First-principles data

the first transition state in the aqueous cleavage of the Si-O bond of Si(OH)3-OSi(OH)3 (a cluster model of SiO2) by water (helped by H2PO4⁻) (3 further explicit waters, etchant at 1 mol/L, associative path; at this point: Si-O forms and H transfer) was studied in ωB97M-V/SMD//B3LYP-D4, where its Si-O Wiberg bond order (bond to the leaving group) equals 0.64, its intrinsic atomic orbital charge on the central Si equals 1.88 e, its intrinsic atomic orbital charge on the leaving O equals -1.03 e and its Si-O Wiberg bond order (forming bond) equals 0.45.